tetragonal TiHf3C2N2 (space group P4mm)
functional: MACE-MPA-0 (machine-learned potential)
bulk modulus B_0: 277 GPa

trigonal Al3CuTa4 (space group P3m1)
functional: SevenNet-l3i5 (machine-learned potential)
bulk modulus B_0: 136 GPa

cubic InLuLiCa (space group F-43m)
functional: optB86b-vdW
bulk modulus B_0: 42 GPa

hexagonal GaNb3C2 (space group P63/mmc)
functional: PET-OMAD-S (machine-learned potential)
bulk modulus B_0: 188 GPa

tetragonal IrRuSrSi2 (space group I-4m2)
functional: DFT-PBEsol
bulk modulus B_0: 111 GPa

orthorhombic Cu2TlKCl4 (space group I222)
functional: DFT-PBEsol
bulk modulus B_0: 14 GPa

Sb4AlNAs4 (space group I-4)
functional: DFT-PBEsol
bulk modulus B_0: 46 GPa

orthorhombic FeSe2
functional: PET-OMAD-S (machine-learned potential)
bulk modulus B_0: 127 GPa
expt.: bulk modulus 121.6 GPa (marcasite type (ferroselite), single crystal, 298 K, second-order Birch-Murnaghan fit to 46 GPa, X-ray diffraction under pressure)

trigonal Pb2SrSe3 (space group P-3m1)
functional: PET-MAD-S 1.6 (machine-learned potential)
bulk modulus B_0: 48 GPa

PtNiAl2 (space group I-4m2)
functional: DFT-PBEsol
bulk modulus B_0: 186 GPa

cubic RhIrNb6 (space group Pm-3)
functional: DFT-PBEsol
bulk modulus B_0: 229 GPa

cubic InZrLiCa (space group F-43m)
functional: HSE12s+SOC
bulk modulus B_0: 52 GPa

orthorhombic PdZr2Si2 (space group Immm)
functional: DFT-PBEsol
bulk modulus B_0: 165 GPa

hexagonal Al2Cu3La (space group P6/mmm)
functional: hybrid DFT (HSE06)
bulk modulus B_0: 88 GPa

tetragonal ordered Mg0.75Cd0.25O (space group P4/nmm)
functional: DFT-PBEsol
bulk modulus B_0: 153 GPa

triclinic Hg6S2TeSe3 (space group P1)
functional: Stillinger-Weber (force field)
bulk modulus B_0: 55 GPa

orthorhombic MoTa2 (space group Fmmm)
functional: PET-OMat-S (machine-learned potential)
bulk modulus B_0: 204 GPa

orthorhombic InCd2LiTe2Se2 (space group Fmm2)
functional: PET-MAD-S 1.6+D3(BJ) (machine-learned potential)
bulk modulus B_0: 37 GPa

Sc4AuIn3 (space group P4/mmm)
functional: PET-MAD-S 1.6 (machine-learned potential)
bulk modulus B_0: 65 GPa

Mg3RhCd2 (space group P4/mmm)
functional: PET-OMAD-S (machine-learned potential)
bulk modulus B_0: 66 GPa

cubic BiZnCu (space group F-43m)
functional: DFT (LDA)
bulk modulus B_0: 84 GPa

Sc4InAlN6 (space group C2/m)
functional: DFT-PBEsol
bulk modulus B_0: 211 GPa

orthorhombic TaBa2ScO6 (space group Amm2)
functional: DFT-PBEsol
bulk modulus B_0: 142 GPa

tetragonal Cd2SiTe4 (space group I-42m)
functional: DFT-PBEsol
bulk modulus B_0: 26 GPa